compound; space group; case; theory; remark; result; experimental value
Sc2O2Se; P-3m1, No. 164; temperature: 300; r²SCAN+rVV10; -; "κ_L along the highest-κ direction at 300 K (r2SCAN, BTE) 14.39 W/m·K; average lattice thermal conductivity κ_L at 300 K without isotope scattering (Boltzmann transport equation, r2SCAN) 14.09 W/m·K; r2SCAN BTE 4ph share of heat-carrying phonon scattering at T = 300 K 4.3 %; mean free path above which phonons carry half of the heat at 300 K (Boltzmann transport, r²SCAN) 31.4 nm; κ_lat along the a axis at 300 K from the phonon Boltzmann equation in r2SCAN 14.39 W/m·K; lattice contribution to the thermal conductivity along b at 300 K (Boltzmann transport, r2SCAN meta-GGA) 14.39 W/m·K"; -
ordered Mg0.5Zn0.5Br2; I41cd, No. 110; temperature: 300; DFT-r2SCAN; -; "κ_L along the highest-κ direction at 300 K (r2SCAN, BTE) 0.32 W/m·K; average lattice thermal conductivity κ_L at 300 K without isotope scattering (Boltzmann transport equation, r2SCAN) 0.25 W/m·K; r2SCAN BTE 4ph share of heat-carrying phonon scattering at T = 300 K 20.9 %; mean free path above which phonons carry half of the heat at 300 K (Boltzmann transport, r²SCAN) 9.5 nm; κ_lat along the a axis at 300 K from the phonon Boltzmann equation in r2SCAN 0.22 W/m·K; lattice contribution to the thermal conductivity along b at 300 K (Boltzmann transport, r2SCAN meta-GGA) 0.22 W/m·K"; -
Ag2CuTaTe4; P-42m, No. 111; temperature: 300; DFT-r2SCAN; -; "κ_L along the highest-κ direction at 300 K (r2SCAN, BTE) 3.23 W/m·K; average lattice thermal conductivity κ_L at 300 K without isotope scattering (Boltzmann transport equation, r2SCAN) 2.68 W/m·K; r2SCAN BTE 4ph share of heat-carrying phonon scattering at T = 300 K 15.5 %; mean free path above which phonons carry half of the heat at 300 K (Boltzmann transport, r²SCAN) 118.3 nm; κ_lat along the a axis at 300 K from the phonon Boltzmann equation in r2SCAN 2.38 W/m·K; lattice contribution to the thermal conductivity along b at 300 K (Boltzmann transport, r2SCAN meta-GGA) 2.38 W/m·K"; -
ilmenite-type potassium metaantimonate; -; temperature: 300; DFT-r2SCAN; -; "κ_L along the highest-κ direction at 300 K (r2SCAN, BTE) 8.19 W/m·K; average lattice thermal conductivity κ_L at 300 K without isotope scattering (Boltzmann transport equation, r2SCAN) 6.40 W/m·K; r2SCAN BTE 4ph share of heat-carrying phonon scattering at T = 300 K 5.3 %; mean free path above which phonons carry half of the heat at 300 K (Boltzmann transport, r²SCAN) 38.5 nm; κ_lat along the a axis at 300 K from the phonon Boltzmann equation in r2SCAN 8.19 W/m·K; lattice contribution to the thermal conductivity along b at 300 K (Boltzmann transport, r2SCAN meta-GGA) 8.19 W/m·K"; -
Bi2SeS2; R3m, No. 160; -; r²SCAN+rVV10; -; κ_L along the highest-κ direction at 300 K (r2SCAN, BTE) 2.88 W/m·K; -
sulvanite-type copper vanadium telluride; -; temperature: 300, grain: 50; r²SCAN+rVV10; -; "κ_L along the highest-κ direction at 300 K (r2SCAN, BTE) 6.87 W/m·K; average lattice thermal conductivity κ_L at 300 K without isotope scattering (Boltzmann transport equation, r2SCAN) 7.02 W/m·K; r2SCAN BTE 4ph share of heat-carrying phonon scattering at T = 300 K 12.3 %; mean free path above which phonons carry half of the heat at 300 K (Boltzmann transport, r²SCAN) 108.7 nm; κ_lat along the a axis at 300 K from the phonon Boltzmann equation in r2SCAN 6.87 W/m·K; lattice contribution to the thermal conductivity along b at 300 K (Boltzmann transport, r2SCAN meta-GGA) 6.87 W/m·K"; -
ordered Mg0.75Cd0.25Sb2; C222, No. 21; temperature: 300; r²SCAN+rVV10; -; "κ_L along the highest-κ direction at 300 K (r2SCAN, BTE) 2.61 W/m·K; average lattice thermal conductivity κ_L at 300 K without isotope scattering (Boltzmann transport equation, r2SCAN) 2.14 W/m·K; r2SCAN BTE 4ph share of heat-carrying phonon scattering at T = 300 K 11.7 %; mean free path above which phonons carry half of the heat at 300 K (Boltzmann transport, r²SCAN) 59.3 nm; κ_lat along the a axis at 300 K from the phonon Boltzmann equation in r2SCAN 2.15 W/m·K; lattice contribution to the thermal conductivity along b at 300 K (Boltzmann transport, r2SCAN meta-GGA) 1.59 W/m·K"; -
CoBO3; R-3c, No. 167; temperature: 300; DFT-r2SCAN; -; "κ_L along the highest-κ direction at 300 K (r2SCAN, BTE) 70.53 W/m·K; average lattice thermal conductivity κ_L at 300 K without isotope scattering (Boltzmann transport equation, r2SCAN) 69.12 W/m·K; r2SCAN BTE 4ph share of heat-carrying phonon scattering at T = 300 K 2.2 %; mean free path above which phonons carry half of the heat at 300 K (Boltzmann transport, r²SCAN) 127.6 nm; κ_lat along the a axis at 300 K from the phonon Boltzmann equation in r2SCAN 70.53 W/m·K; lattice contribution to the thermal conductivity along b at 300 K (Boltzmann transport, r2SCAN meta-GGA) 70.53 W/m·K"; -
scandium aluminate (ScAlO3); P63cm, No. 185; temperature: 300; DFT-r2SCAN; -; "κ_L along the highest-κ direction at 300 K (r2SCAN, BTE) 17.99 W/m·K; average lattice thermal conductivity κ_L at 300 K without isotope scattering (Boltzmann transport equation, r2SCAN) 17.66 W/m·K; r2SCAN BTE 4ph share of heat-carrying phonon scattering at T = 300 K 4.0 %; mean free path above which phonons carry half of the heat at 300 K (Boltzmann transport, r²SCAN) 64.5 nm; κ_lat along the a axis at 300 K from the phonon Boltzmann equation in r2SCAN 17.17 W/m·K; lattice contribution to the thermal conductivity along b at 300 K (Boltzmann transport, r2SCAN meta-GGA) 17.17 W/m·K"; -
AuGaO2; R-3m, No. 166; temperature: 300; DFT-r2SCAN; -; "κ_L along the highest-κ direction at 300 K (r2SCAN, BTE) 27.95 W/m·K; average lattice thermal conductivity κ_L at 300 K without isotope scattering (Boltzmann transport equation, r2SCAN) 22.83 W/m·K; r2SCAN BTE 4ph share of heat-carrying phonon scattering at T = 300 K 13.6 %; mean free path above which phonons carry half of the heat at 300 K (Boltzmann transport, r²SCAN) 60.2 nm; κ_lat along the a axis at 300 K from the phonon Boltzmann equation in r2SCAN 20.09 W/m·K; lattice contribution to the thermal conductivity along b at 300 K (Boltzmann transport, r2SCAN meta-GGA) 20.09 W/m·K"; -
spinel magnesium orthosilicate; -; temperature: 300, grain: 20; DFT-r2SCAN; -; "κ_L along the highest-κ direction at 300 K (r2SCAN, BTE) 33.38 W/m·K; average lattice thermal conductivity κ_L at 300 K without isotope scattering (Boltzmann transport equation, r2SCAN) 34.60 W/m·K; r2SCAN BTE 4ph share of heat-carrying phonon scattering at T = 300 K 3.5 %; mean free path above which phonons carry half of the heat at 300 K (Boltzmann transport, r²SCAN) 61.3 nm; κ_lat along the a axis at 300 K from the phonon Boltzmann equation in r2SCAN 33.38 W/m·K; lattice contribution to the thermal conductivity along b at 300 K (Boltzmann transport, r2SCAN meta-GGA) 33.38 W/m·K"; Mg2SiO4 (forsterite, Pnma): thermal conductivity 5.06 W/(m K) (293 K)
GdMgRuB6; Pbam; temperature: 300; DFT-r2SCAN; without scattering by spins; "κ_L along the highest-κ direction at 300 K (r2SCAN, BTE) 40.38 W/m·K; average lattice thermal conductivity κ_L at 300 K without isotope scattering (Boltzmann transport equation, r2SCAN) 35.61 W/m·K; κ_lat along the a axis at 300 K from the phonon Boltzmann equation in r2SCAN 26.79 W/m·K; lattice contribution to the thermal conductivity along b at 300 K (Boltzmann transport, r2SCAN meta-GGA) 27.14 W/m·K; lattice thermal conductivity along [001] at 300 K obtained by solving the BTE with r2SCAN force constants 40.38 W/m·K"; -
Cu3Mg2SbO6; R-3c, No. 167; -; DFT-r2SCAN; -; "κ_L along the highest-κ direction at 300 K (r2SCAN, BTE) 17.67 W/m·K; ratio of lattice thermal conductivity to coefficient of linear thermal expansion at 300 K (r2SCAN) 2.22 MW/m"; -
InAl(BO3)2; R-3, No. 148; temperature: 300; DFT-r2SCAN; -; "κ_L along the highest-κ direction at 300 K (r2SCAN, BTE) 19.90 W/m·K; average lattice thermal conductivity κ_L at 300 K without isotope scattering (Boltzmann transport equation, r2SCAN) 19.03 W/m·K; r2SCAN BTE 4ph share of heat-carrying phonon scattering at T = 300 K 2.8 %; mean free path above which phonons carry half of the heat at 300 K (Boltzmann transport, r²SCAN) 72.4 nm; κ_lat along the a axis at 300 K from the phonon Boltzmann equation in r2SCAN 19.90 W/m·K; lattice contribution to the thermal conductivity along b at 300 K (Boltzmann transport, r2SCAN meta-GGA) 19.90 W/m·K"; -
ZnSi3P2; I-4m2, No. 119; temperature: 300, grain: 20; DFT-r2SCAN; -; "κ_L along the highest-κ direction at 300 K (r2SCAN, BTE) 45.58 W/m·K; average lattice thermal conductivity κ_L at 300 K without isotope scattering (Boltzmann transport equation, r2SCAN) 41.77 W/m·K; r2SCAN BTE 4ph share of heat-carrying phonon scattering at T = 300 K 6.9 %; mean free path above which phonons carry half of the heat at 300 K (Boltzmann transport, r²SCAN) 412.0 nm; κ_lat along the a axis at 300 K from the phonon Boltzmann equation in r2SCAN 45.58 W/m·K; lattice contribution to the thermal conductivity along b at 300 K (Boltzmann transport, r2SCAN meta-GGA) 45.58 W/m·K"; -
GeSiB5; Cm, No. 8; temperature: 300; r²SCAN+rVV10; -; "κ_L along the highest-κ direction at 300 K (r2SCAN, BTE) 73.99 W/m·K; average lattice thermal conductivity κ_L at 300 K without isotope scattering (Boltzmann transport equation, r2SCAN) 78.16 W/m·K; r2SCAN BTE 4ph share of heat-carrying phonon scattering at T = 300 K 1.6 %; mean free path above which phonons carry half of the heat at 300 K (Boltzmann transport, r²SCAN) 582.6 nm; κ_lat along the a axis at 300 K from the phonon Boltzmann equation in r2SCAN 64.43 W/m·K; lattice contribution to the thermal conductivity along b at 300 K (Boltzmann transport, r2SCAN meta-GGA) 73.99 W/m·K"; -
Cs2Sr2SbAsO6; P3, No. 143; -; DFT-r2SCAN; -; κ_L along the highest-κ direction at 300 K (r2SCAN, BTE) 1.69 W/m·K; -
CuCd2GaS4; Cm, No. 8; -; DFT-r2SCAN; -; κ_L along the highest-κ direction at 300 K (r2SCAN, BTE) 3.08 W/m·K; -
CuAsTe; C2/c, No. 15; temperature: 300; r²SCAN+rVV10; -; "κ_L along the highest-κ direction at 300 K (r2SCAN, BTE) 1.30 W/m·K; average lattice thermal conductivity κ_L at 300 K without isotope scattering (Boltzmann transport equation, r2SCAN) 0.94 W/m·K; r2SCAN BTE 4ph share of heat-carrying phonon scattering at T = 300 K 31.0 %; mean free path above which phonons carry half of the heat at 300 K (Boltzmann transport, r²SCAN) 9.1 nm; κ_lat along the a axis at 300 K from the phonon Boltzmann equation in r2SCAN 1.08 W/m·K; lattice contribution to the thermal conductivity along b at 300 K (Boltzmann transport, r2SCAN meta-GGA) 0.49 W/m·K"; -
MgHgCd2S4; I-42m, No. 121; -; r²SCAN+rVV10; -; κ_L along the highest-κ direction at 300 K (r2SCAN, BTE) 2.10 W/m·K; -
RbK2InAs2; Cmce, No. 64; -; r²SCAN+rVV10; -; κ_L along the highest-κ direction at 300 K (r2SCAN, BTE) 1.00 W/m·K; -
Al2Si5C5N2; R3m, No. 160; temperature: 300, grain: 20; DFT-r2SCAN; -; "κ_L along the highest-κ direction at 300 K (r2SCAN, BTE) 274.90 W/m·K; average lattice thermal conductivity κ_L at 300 K without isotope scattering (Boltzmann transport equation, r2SCAN) 262.02 W/m·K; r2SCAN BTE 4ph share of heat-carrying phonon scattering at T = 300 K 1.4 %; mean free path above which phonons carry half of the heat at 300 K (Boltzmann transport, r²SCAN) 220.9 nm; κ_lat along the a axis at 300 K from the phonon Boltzmann equation in r2SCAN 274.90 W/m·K; lattice contribution to the thermal conductivity along b at 300 K (Boltzmann transport, r2SCAN meta-GGA) 274.90 W/m·K"; -
zincblende gallium nitride; F-43m, No. 216; temperature: 300, grain: 2; DFT-r2SCAN; -; "κ_L along the highest-κ direction at 300 K (r2SCAN, BTE) 223.79 W/m·K; average lattice thermal conductivity κ_L at 300 K without isotope scattering (Boltzmann transport equation, r2SCAN) 322.08 W/m·K; r2SCAN BTE 4ph share of heat-carrying phonon scattering at T = 300 K 5.9 %; mean free path above which phonons carry half of the heat at 300 K (Boltzmann transport, r²SCAN) 289.2 nm; κ_lat along the a axis at 300 K from the phonon Boltzmann equation in r2SCAN 223.79 W/m·K; lattice contribution to the thermal conductivity along b at 300 K (Boltzmann transport, r2SCAN meta-GGA) 223.79 W/m·K"; GaN (P63mc): thermal conductivity 2 W/(cm K), or 200 W/(m K) (single crystal, 1e+18 carriers per cm³, in the basal plane, 298 K, n-type, laser flash)
Cd3O2S; Cc, No. 9; -; DFT-r2SCAN; -; "κ_L along the highest-κ direction at 300 K (r2SCAN, BTE) 4.04 W/m·K; r2SCAN lattice thermal conductivity for 50 nm grains normalized to the bulk value at 300 K 60 %"; -
magnesium boron nitride (Mg3BN3); P4/mmm, No. 123; -; DFT-r2SCAN; -; κ_L along the highest-κ direction at 300 K (r2SCAN, BTE) 17.41 W/m·K; -
ZnBeTe2; I-42d, No. 122; temperature: 300; DFT-r2SCAN; -; "κ_L along the highest-κ direction at 300 K (r2SCAN, BTE) 16.32 W/m·K; average lattice thermal conductivity κ_L at 300 K without isotope scattering (Boltzmann transport equation, r2SCAN) 16.91 W/m·K; r2SCAN BTE 4ph share of heat-carrying phonon scattering at T = 300 K 9.1 %; mean free path above which phonons carry half of the heat at 300 K (Boltzmann transport, r²SCAN) 183.2 nm; κ_lat along the a axis at 300 K from the phonon Boltzmann equation in r2SCAN 16.32 W/m·K; lattice contribution to the thermal conductivity along b at 300 K (Boltzmann transport, r2SCAN meta-GGA) 16.32 W/m·K"; -
La3In2Ga3O12; Ia-3d, No. 230; -; DFT-r2SCAN; -; κ_L along the highest-κ direction at 300 K (r2SCAN, BTE) 7.58 W/m·K; -
Li2BeSiS4; I-42m, No. 121; temperature: 300; DFT-r2SCAN; -; "κ_L along the highest-κ direction at 300 K (r2SCAN, BTE) 33.76 W/m·K; average lattice thermal conductivity κ_L at 300 K without isotope scattering (Boltzmann transport equation, r2SCAN) 27.92 W/m·K; r2SCAN BTE 4ph share of heat-carrying phonon scattering at T = 300 K 7.5 %; mean free path above which phonons carry half of the heat at 300 K (Boltzmann transport, r²SCAN) 77.1 nm; κ_lat along the a axis at 300 K from the phonon Boltzmann equation in r2SCAN 33.76 W/m·K; lattice contribution to the thermal conductivity along b at 300 K (Boltzmann transport, r2SCAN meta-GGA) 33.76 W/m·K"; -
RhTaO4; I41md, No. 109; temperature: 300; DFT-r2SCAN; -; "κ_L along the highest-κ direction at 300 K (r2SCAN, BTE) 14.92 W/m·K; average lattice thermal conductivity κ_L at 300 K without isotope scattering (Boltzmann transport equation, r2SCAN) 14.77 W/m·K; r2SCAN BTE 4ph share of heat-carrying phonon scattering at T = 300 K 4.7 %; mean free path above which phonons carry half of the heat at 300 K (Boltzmann transport, r²SCAN) 85.2 nm; κ_lat along the a axis at 300 K from the phonon Boltzmann equation in r2SCAN 14.68 W/m·K; lattice contribution to the thermal conductivity along b at 300 K (Boltzmann transport, r2SCAN meta-GGA) 14.68 W/m·K"; -
hafnium dichloride (HfCl2); P63/mmc, No. 194; temperature: 300; r²SCAN+D4; -; "κ_L along the highest-κ direction at 300 K (r2SCAN, BTE) 67.42 W/m·K; average lattice thermal conductivity κ_L at 300 K without isotope scattering (Boltzmann transport equation, r2SCAN) 49.49 W/m·K; r2SCAN BTE 4ph share of heat-carrying phonon scattering at T = 300 K 7.4 %; mean free path above which phonons carry half of the heat at 300 K (Boltzmann transport, r²SCAN) 147.6 nm; κ_lat along the a axis at 300 K from the phonon Boltzmann equation in r2SCAN 67.42 W/m·K; lattice contribution to the thermal conductivity along b at 300 K (Boltzmann transport, r2SCAN meta-GGA) 67.42 W/m·K"; -
Os2TaAl; Fm-3m, No. 225; temperature: 300; DFT-r2SCAN; without scattering by electrons; "κ_L along the highest-κ direction at 300 K (r2SCAN, BTE) 42.81 W/m·K; average lattice thermal conductivity κ_L at 300 K without isotope scattering (Boltzmann transport equation, r2SCAN) 43.95 W/m·K; κ_lat along the a axis at 300 K from the phonon Boltzmann equation in r2SCAN 42.81 W/m·K; lattice contribution to the thermal conductivity along b at 300 K (Boltzmann transport, r2SCAN meta-GGA) 42.81 W/m·K; lattice thermal conductivity along [001] at 300 K obtained by solving the BTE with r2SCAN force constants 42.81 W/m·K"; -
chalcopyrite BeGeP2; -; temperature: 300; DFT-r2SCAN; -; "κ_L along the highest-κ direction at 300 K (r2SCAN, BTE) 69.93 W/m·K; average lattice thermal conductivity κ_L at 300 K without isotope scattering (Boltzmann transport equation, r2SCAN) 80.88 W/m·K; r2SCAN BTE 4ph share of heat-carrying phonon scattering at T = 300 K 5.3 %; mean free path above which phonons carry half of the heat at 300 K (Boltzmann transport, r²SCAN) 521.8 nm; κ_lat along the a axis at 300 K from the phonon Boltzmann equation in r2SCAN 66.60 W/m·K; lattice contribution to the thermal conductivity along b at 300 K (Boltzmann transport, r2SCAN meta-GGA) 66.60 W/m·K"; -